* Hf0.5Zr0.5O2/SiO2 on Si(001), O vacancy (charge +2; 0.9 Å into the amorphous Hf0.5Zr0.5O2 from the SiO2/Hf0.5Zr0.5O2 interface nearest the channel's lower face; nearest its centre are O at 2.1 Å, Zr at 2.2 Å and O at 2.3 Å) in a stack: PBEsol on HSE06 geometries (remark: atoms' shifts narrowly missed their lab check; one small model of the interface; includes a wider rearrangement of the stack; atoms move off their sites) initial-state O 1s XPS shift produced by the defect at a single atomic site 3.7 Å from its center -0.07 eV, initial-state O 1s core-electron binding energy shift (ΔCEBE) induced by the defect on one atom lying 3.8 Å from its centre, the lower in value of 2 classes at that radius -0.06 eV, initial-state O 1s BE shift due to the defect for the atom with the higher of 2 distinct values 3.8 Å from its center 0.08 eV, initial-state Hf 4f XPS shift produced by the defect at a single atomic site 3.8 Å from its center 0.01 eV